According to DFT-PBE, Hg3Cs2Te4 (Ibam, No. 72) has an atomic volume of 41.1 Å³/atom. According to DFT-r2SCAN, MnLi2P (P4/nmm, No. 129) has an atomic volume of 17.8 Å³/atom. According to r2SCAN+rVV10, AuRb5P2 (R-3m, No. 166) has an atomic volume of 32.8 Å³/atom. At the DFT-r2SCAN level, ZrAg2Se3 (P31m, No. 157) shows an atomic volume of 24.1 Å³/atom. At the DFT-r2SCAN level, Rb2SiF6 (P63mc, No. 186) shows an atomic volume of 15.6 Å³/atom. At the r2SCAN+U level, Fe2MgF7 (P-1, No. 2) shows an atomic volume of 11.7 Å³/atom. At the DFT-r2SCAN level, LiLuSi2N4 (I-4) shows an atomic volume of 10.8 Å³/atom. At the DFT-r2SCAN level, NbOs2Ir (Cmcm) shows an atomic volume of 14.8 Å³/atom.